Simulation summary

Calculations on 1T-VTe2 (space group P-3m1, No. 164) (biaxially strained by -4.5% in the (0001) plane, cell otherwise fixed) with HSE12s yield a magnetic moment of 0.56 μ_B/atom.
With vdW-DF3-opt2, we obtain for InGaZnO4 (space group R3m, No. 160) (biaxially strained by -3% in the (0001) plane, cell otherwise fixed) an E_strained − E_unstrained of 29.82 meV atom⁻¹ and an average in-plane normal stress (+ tensile, − compressive) of -13.42 GPa.
Calculations on HfTaNb4N6 (space group P-6m2, No. 187) with DFT (PBEsol) (remark: without LO-TO splitting) yield a highest-frequency Γ mode without LO–TO splitting of 658 1/cm.
Calculations on CuTiSn (space group P63mc, No. 186) with DFT-LDA yield a near-Fermi-level density of states (DOS, window half-width ≈ 0.2 eV) of 0.583 states/eV per atom.